First-principles data

Q: What does PET-OMat-S (machine-learned potential) give for NiAu8 (I4/mmm)?
A: The c44 is 27.95 GPa, the Poisson's ratio from the Hill-averaged bulk and shear moduli is 0.453, the polycrystalline longitudinal elastic wave velocity vl is 2.989 km/s, the shear sound speed (polycrystalline) is 0.875 km/s and the ΘD (elastic) is 115.0 K.

Q: What does MACE-MPA-0 (machine-learned potential) give for Ti3V3C5N (P4/mmm)?
A: The c44 is 153.7 GPa, the Poisson's ratio from the Hill-averaged bulk and shear moduli is 0.238, the polycrystalline longitudinal elastic wave velocity vl is 10.08 km/s, the shear sound speed (polycrystalline) is 5.906 km/s and the ΘD (elastic) is 922.1 K.

Q: What does PET-OMAD-S (machine-learned potential) give for Al2AsSb (P-4m2)?
A: The c44 is 42.55 GPa, the Poisson's ratio from the Hill-averaged bulk and shear moduli is 0.263, the empirical Vickers hardness estimate is 4.922 GPa, the polycrystalline longitudinal elastic wave velocity vl is 5.020 km/s, the shear sound speed (polycrystalline) is 2.849 km/s and the ΘD (elastic) is 318.7 K.

Task: estimate the PET-OMAD-S (machine-learned potential) result for HgZn3Se4 (P3m1).
Answer: c44 19.51 GPa, Poisson's ratio from the Hill-averaged bulk and shear moduli 0.325, polycrystalline longitudinal elastic wave velocity vl 3.760 km/s, shear sound speed (polycrystalline) 1.916 km/s and ΘD (elastic) 221.9 K

Task: estimate the PET-OMat-S (machine-learned potential) result for Pd2AgB (R3m).
Answer: c44 41.08 GPa, Poisson's ratio from the Hill-averaged bulk and shear moduli 0.378, polycrystalline longitudinal elastic wave velocity vl 4.074 km/s, shear sound speed (polycrystalline) 1.805 km/s and ΘD (elastic) 249.1 K

Q: What does GGA-PBEsol give for Mo4ZnSiC2 (P-6m2)?
A: The c44 is 143.6 GPa, the Poisson's ratio from the Hill-averaged bulk and shear moduli is 0.277, the polycrystalline longitudinal elastic wave velocity vl is 6.729 km/s, the shear sound speed (polycrystalline) is 3.735 km/s and the ΘD (elastic) is 530.0 K.

Task: estimate the MACE-MPA-0 (machine-learned potential) result for PtAgCu2 (P4mm).
Answer: c44 68.59 GPa, Poisson's ratio from the Hill-averaged bulk and shear moduli 0.351, polycrystalline longitudinal elastic wave velocity vl 3.958 km/s, shear sound speed (polycrystalline) 1.895 km/s and ΘD (elastic) 260.6 K

Task: estimate the GGA-PBEsol result for MgCd2As2 (P-3m1).
Answer: c44 21.20 GPa, Poisson's ratio from the Hill-averaged bulk and shear moduli 0.333, polycrystalline longitudinal elastic wave velocity vl 3.849 km/s, shear sound speed (polycrystalline) 1.925 km/s and ΘD (elastic) 230.0 K

Task: estimate the HSE06 result for ScRuCo2C (P4/mmm) (remark: doubtful).
Answer: c44 81.74 GPa, Poisson's ratio from the Hill-averaged bulk and shear moduli 0.281, polycrystalline longitudinal elastic wave velocity vl 6.238 km/s, shear sound speed (polycrystalline) 3.446 km/s and ΘD (elastic) 497.6 K

Q: What does rVV10 give for HfPt2S2Se4 (P3m1)?
A: The c44 is 16.08 GPa and the Poisson's ratio from the Hill-averaged bulk and shear moduli is 0.250.

Q: What does PET-OMAD-S (machine-learned potential) give for Si7C (I-42m)?
A: The c44 is 81.06 GPa, the Poisson's ratio from the Hill-averaged bulk and shear moduli is 0.247, the empirical Vickers hardness estimate is 10.07 GPa, the polycrystalline longitudinal elastic wave velocity vl is 8.835 km/s, the shear sound speed (polycrystalline) is 5.122 km/s and the ΘD (elastic) is 657.7 K.

Q: What does GGA-PBEsol give for LiScRhSb (F-43m)?
A: The c44 is 86.11 GPa, the Poisson's ratio from the Hill-averaged bulk and shear moduli is 0.278, the polycrystalline longitudinal elastic wave velocity vl is 5.327 km/s, the shear sound speed (polycrystalline) is 2.954 km/s and the ΘD (elastic) is 388.0 K.

Q: What does Stillinger-Weber (force field) give for Zn3Hg2Te5 (R3m)?
A: The c44 is 14.47 GPa, the Poisson's ratio from the Hill-averaged bulk and shear moduli is 0.338, the polycrystalline longitudinal elastic wave velocity vl is 3.276 km/s, the shear sound speed (polycrystalline) is 1.621 km/s and the ΘD (elastic) is 173.6 K.

Q: What does GGA-PBEsol give for SrCuBr4 (I4/mcm) (remark: doubtful)?
A: The c44 is 0.40 GPa and the Poisson's ratio from the Hill-averaged bulk and shear moduli is 0.442.

Task: estimate the MACE-MPA-0 (machine-learned potential) result for Cr4Ga (I4/m).
Answer: c44 114.7 GPa, Poisson's ratio from the Hill-averaged bulk and shear moduli 0.229, polycrystalline longitudinal elastic wave velocity vl 6.482 km/s, shear sound speed (polycrystalline) 3.844 km/s and ΘD (elastic) 548.2 K

Task: estimate the GGA-PBEsol result for SrCaAg2P2 (P-3m1).
Answer: c44 35.05 GPa, Poisson's ratio from the Hill-averaged bulk and shear moduli 0.249, polycrystalline longitudinal elastic wave velocity vl 4.789 km/s, shear sound speed (polycrystalline) 2.767 km/s and ΘD (elastic) 329.8 K

Q: What does PET-OMAD-S+D3(BJ) (machine-learned potential) give for Cu2SnCl6 (R3)?
A: The c44 is 6.31 GPa and the Poisson's ratio from the Hill-averaged bulk and shear moduli is 0.291.

Q: What does PET-OMAD-S (machine-learned potential) give for CuBS2 (I-42d)?
A: The c44 is 79.33 GPa, the highest Γ-point phonon frequency of the simulation cell is 651.2 cm-1, the Poisson's ratio from the Hill-averaged bulk and shear moduli is 0.278, the polycrystalline longitudinal elastic wave velocity vl is 7.027 km/s, the shear sound speed (polycrystalline) is 3.898 km/s and the ΘD (elastic) is 539.5 K.

When CdSiP2 (I-42d) is measured, the Debye temperature is 282 K (chalcopyrite).
Task: estimate the PET-OMAD-S (machine-learned potential) result for CdSiP2 (I-42d).
Answer: c44 49.69 GPa, highest Γ-point phonon frequency of the simulation cell 472.0 cm-1, Poisson's ratio from the Hill-averaged bulk and shear moduli 0.299, polycrystalline longitudinal elastic wave velocity vl 5.728 km/s, shear sound speed (polycrystalline) 3.069 km/s and ΘD (elastic) 370.4 K

Q: What does PBEsol0 give for Cs2MoOF5 (I4mm)?
A: The c44 is 5.31 GPa, the largest local magnetic moment (spin contribution) is 0.524 Bohr magnetons, the Poisson's ratio from the Hill-averaged bulk and shear moduli is 0.333, the polycrystalline longitudinal elastic wave velocity vl is 2.308 km/s, the shear sound speed (polycrystalline) is 1.156 km/s and the ΘD (elastic) is 140.4 K.

Task: estimate the PET-OMat-S (machine-learned potential) result for Cd2Zn3SSe4 (R3m).
Answer: c44 19.08 GPa, Poisson's ratio from the Hill-averaged bulk and shear moduli 0.315, polycrystalline longitudinal elastic wave velocity vl 4.002 km/s, shear sound speed (polycrystalline) 2.080 km/s and ΘD (elastic) 236.0 K

Task: estimate the LDA result for LiScAuAl (F-43m).
Answer: c44 95.29 GPa, Poisson's ratio from the Hill-averaged bulk and shear moduli 0.245, polycrystalline longitudinal elastic wave velocity vl 5.178 km/s, shear sound speed (polycrystalline) 3.009 km/s and ΘD (elastic) 397.2 K

Task: estimate the PET-OMat-S (machine-learned potential) result for Hf2TaInC (P4/mmm).
Answer: c44 53.67 GPa, Poisson's ratio from the Hill-averaged bulk and shear moduli 0.321, polycrystalline longitudinal elastic wave velocity vl 4.350 km/s, shear sound speed (polycrystalline) 2.236 km/s and ΘD (elastic) 285.5 K

Task: estimate the PET-OMAD-S (machine-learned potential) result for Cs2CaCdP2 (P-4m2).
Answer: c44 11.29 GPa, Poisson's ratio from the Hill-averaged bulk and shear moduli 0.243, polycrystalline longitudinal elastic wave velocity vl 3.153 km/s, shear sound speed (polycrystalline) 1.836 km/s and ΘD (elastic) 194.5 K

Task: estimate the PET-OMAD-S (machine-learned potential) result for Ba2CaS3 (P-3m1).
Answer: c44 37.68 GPa, Poisson's ratio from the Hill-averaged bulk and shear moduli 0.259, polycrystalline longitudinal elastic wave velocity vl 4.619 km/s, shear sound speed (polycrystalline) 2.635 km/s and ΘD (elastic) 285.4 K

Task: estimate the EAM (force field) result for Ta4Mo3 (I4/mmm).
Answer: c44 96.15 GPa, Poisson's ratio from the Hill-averaged bulk and shear moduli 0.327, polycrystalline longitudinal elastic wave velocity vl 4.775 km/s, shear sound speed (polycrystalline) 2.423 km/s and ΘD (elastic) 315.0 K

Q: What does EAM (force field) give for FeCo2Pd (P4mm)?
A: The c44 is 98.41 GPa, the Poisson's ratio from the Hill-averaged bulk and shear moduli is 0.365, the polycrystalline longitudinal elastic wave velocity vl is 5.045 km/s, the shear sound speed (polycrystalline) is 2.327 km/s and the ΘD (elastic) is 338.2 K.

Task: estimate the PET-MAD-S 1.6 (machine-learned potential) result for In8PAs3Sb4 (R3m).
Answer: c44 20.60 GPa, Poisson's ratio from the Hill-averaged bulk and shear moduli 0.298, empirical Vickers hardness estimate 3.464 GPa, polycrystalline longitudinal elastic wave velocity vl 3.801 km/s, shear sound speed (polycrystalline) 2.038 km/s and ΘD (elastic) 215.2 K

Q: What does PET-OMat-S (machine-learned potential) give for Ca2RhPt3 (R-3m)?
A: The c44 is 55.54 GPa, the Poisson's ratio from the Hill-averaged bulk and shear moduli is 0.290, the polycrystalline longitudinal elastic wave velocity vl is 4.340 km/s, the shear sound speed (polycrystalline) is 2.360 km/s and the ΘD (elastic) is 295.0 K.

Task: estimate the EAM (force field) result for TiCoAl2 (P4/mmm).
Answer: c44 57.04 GPa, Poisson's ratio from the Hill-averaged bulk and shear moduli 0.331, polycrystalline longitudinal elastic wave velocity vl 6.170 km/s, shear sound speed (polycrystalline) 3.104 km/s and ΘD (elastic) 417.1 K

Task: estimate the GGA-PBEsol result for TaNbCo6 (P4/mmm).
Answer: c44 187.4 GPa, Poisson's ratio from the Hill-averaged bulk and shear moduli 0.265, polycrystalline longitudinal elastic wave velocity vl 6.439 km/s, shear sound speed (polycrystalline) 3.640 km/s and ΘD (elastic) 533.2 K

Q: What does PET-OMat-S (machine-learned potential) give for Mg5Hg3S8 (P3m1)?
A: The c44 is 17.20 GPa, the Poisson's ratio from the Hill-averaged bulk and shear moduli is 0.348, the polycrystalline longitudinal elastic wave velocity vl is 4.306 km/s, the shear sound speed (polycrystalline) is 2.076 km/s and the ΘD (elastic) is 239.2 K.